DFT results

At the optB88-vdW level, selenium on the iodine site in Rb₂MgCl₂I₂ (No. 139) (1 in 10) shows a computed widest gap near the Fermi level of 3.051 eV and a computed gap between filled and empty levels of 0.000 eV. According to DFT-r2SCAN, Ta substituting for Mo (site 1 of 2) in Hg2Mo2O7 (P-1) (1 in 8) has a computed widest gap near the Fermi level of 1.886 eV and a computed gap between filled and empty levels of 0.000 eV. At the DFT-PBEsol level, magnesium on the zinc site in ilmenite-type ZnSiO₃ (1 in 14) shows a computed widest gap near the Fermi level of 3.986 eV and a computed gap between filled and empty levels of 3.986 eV. At the DFT-HSE06 level, a neutral Hg-on-Cd antisite in Cd2HgS2Se (I-4m2) (30-atom cell) shows a computed widest gap near the Fermi level of 1.163 eV and a computed gap between filled and empty levels of 1.163 eV. At the DFT-PBEsol level, cadmium on the copper site in KCuBi₂S₄ (No. 4) (1 in 4) shows a computed widest gap near the Fermi level of 0.538 eV and a computed gap between filled and empty levels of 0.000 eV. According to DFT (LDA), cubic WO₃ has a computed widest gap near the Fermi level of 0.434 eV and a computed gap between filled and empty levels of 0.434 eV. In the lab, WO3 (P21/c) shows a band gap of 2.7 eV (indirect). According to DFT (LDA), YCuOSe (P4/nmm) has a computed widest gap near the Fermi level of 1.124 eV and a computed gap between filled and empty levels of 1.124 eV. Measurements on it find an optical gap of 2.58 eV (polycrystal, bulk). According to GW (G0W0 from HSE06), a neutral aluminum-on-indium antisite defect in InGa₂AlAs₄ (No. 25) (32-atom cell) has a computed widest gap near the Fermi level of 1.576 eV and a computed gap between filled and empty levels of 1.576 eV. At the r2SCAN+D3(BJ)-ATM level, Se substituting for Si in reidite (ZrSiO4) (I41/a) (1 in 4) shows a computed widest gap near the Fermi level of 3.333 eV and a computed gap between filled and empty levels of 3.333 eV. As measured, undoped ZrSiO4 (body-centred tetragonal, I41/amd) has a band gap of 6.5 eV (approximate). At the DFT-HSE06 level, sodium on the magnesium site in K₂MgC₂O₆ (No. 166) (1 in 4) shows a computed widest gap near the Fermi level of 6.115 eV, a computed gap between filled and empty levels of 0.000 eV, a net spin moment of the cell of 1 μB and a largest spin moment on one atom of 0.036 μB. At the r2SCANh level, phosphorus on the nitrogen site (next to 4 Hf) in LaCuHf₂N₄ (No. 63) (1 in 16) shows a computed widest gap near the Fermi level of 1.016 eV and a computed gap between filled and empty levels of 1.016 eV. According to TASK, a neutral selenium-on-platinum antisite defect (next to 6 Se) in Sn₂Pt₂SSe₇ (No. 1) (36-atom cell) has a computed widest gap near the Fermi level of 1.048 eV and a computed gap between filled and empty levels of 1.048 eV.